First-principles data

gamma-TeO2 (P2_12_12_1) (+2% uniaxial strain parallel to [001]) was studied in rVV10, where its mean electron mass equals 0.61 m_e.
Within mBJ, monoclinic Cs3RhF6 (C2/m) (remark: doubtful) is found to have a mean electron mass of 2.58 m_e.
tetragonal Cs2US4 (I4/mmm) was studied in HSE06, where its mean electron mass equals 1.09 m_e.
Within HSE06, tetragonal CdPb4S5 (I4/mmm) is found to have a mean electron mass of 0.26 m_e.
Within r2SCAN, orthorhombic Li2Ba2AsBi (Ama2) (remark: doubtful: the cell isn't fully relaxed) is found to have a mean electron mass of 0.38 m_e.
monoclinic C4H10F4GeS2 (P2_1/c) was studied in rVV10 (remark: doubtful), where its mean electron mass equals 4.24 m_e.
Within HSE06, Ga2Te5 (I4/m) (+1% uniaxial strain along [100]) (remark: doubtful) is found to have a mean electron mass of 0.21 m_e.
Within rVV10, monoclinic C6BrCl2N3O6 (C2) (at p = 1.5 GPa) (remark: doubtful) is found to have a mean electron mass of 5.62 m_e.
orthorhombic CTe2 (Pnma) was studied in LDA, where its mean electron mass equals 0.82 m_e.
Within r2SCAN, monoclinic CuBS2 (P2_1) (-0.75% uniaxial strain parallel to [001]) is found to have a mean electron mass of 0.81 m_e.
monoclinic C3H3BrN2O3 (P2_1/m) (biaxial ε∥ = -0.5%, (100) plane) was studied in rVV10, where its mean electron mass equals 4.19 m_e.
CaZrO3 (Amm2) was studied in WC, where its mean electron mass equals 1.19 m_e.
monoclinic CCl3F3Ge (C2/m) was studied in HSE06+D3 (remark: doubtful), where its mean electron mass equals 2.33 m_e.
monoclinic C2Sb2O6S2 (C2/c) (at p = 6 GPa) was studied in HSE12s, where its mean electron mass equals 0.93 m_e.
Within rMS-RPBEl, trigonal Ac2SiI2 (P-3m1) (biaxial ε∥ = +2%, (0001) plane) is found to have a mean electron mass of 0.38 m_e.
NaAlSiSe4 (I-4) (on the lattice of NaAlSiS4) was studied in HSE06 (remark: doubtful), where its mean electron mass equals 0.43 m_e.
Within PBEsol+D3, Cs2SiAsP (Ima2) is found to have a mean electron mass of 0.49 m_e.
trigonal ordered Al0.75Ga0.25SF (P3m1) was studied in GAM, where its mean electron mass equals 0.40 m_e.
Within PBEsol, monoclinic YScSe2O6F2 (Pm) (biaxial ε∥ = +1.6%, (010) plane) (remark: doubtful) is found to have a mean electron mass of 2.40 m_e.
tetragonal K2TiBr6 (I4/m) was studied in r2SCAN (remark: doubtful), where its mean electron mass equals 2.32 m_e.
monoclinic TiSeS4 (P2/m) was studied in r2SCAN+D3(BJ), where its mean electron mass equals 0.35 m_e.
CdHgZn2S4 (Pm) was studied in PBEsol, where its mean electron mass equals 0.11 m_e.
Within WC, In2TiF6 (P-3m1) (remark: doubtful) is found to have a mean electron mass of 4.87 m_e.
NaCl (biaxial ε∥ = +2.25%, (110) plane) was studied in r2SCAN, where its mean electron mass equals 0.41 m_e.
hexagonal CaHgPH (P6_3mc) was studied in MS-B86bl, where its mean electron mass equals 0.13 m_e.
rhombohedral La2SiBr2 (R-3m) was studied in LDA, where its mean electron mass equals 0.30 m_e.
orthorhombic Sr2BiPO6 (Cmc2_1) (in the Ca2BiPO6 lattice) was studied in r2SCAN, where its mean electron mass equals 0.94 m_e.
Within SOGGA, MgNb2S4 (Pnnm) (remark: doubtful) is found to have a mean electron mass of 0.52 m_e.
orthorhombic Si4H11NO2Te (Pmn2_1) was studied in rVV10, where its mean electron mass equals 1.18 m_e.
Within PBEsol, cubic CsBaHgBi (F-43m) (in the RbBaHgBi lattice) is found to have a mean electron mass of 0.14 m_e.
Within r2SCAN, rhombohedral BaMgC2N4 (R-3m) is found to have a mean electron mass of 0.74 m_e.
tetragonal ordered Sr0.5Ca0.5SnO3 (P4/mmm) was studied in SCAN+rVV10, where its mean electron mass equals 0.23 m_e.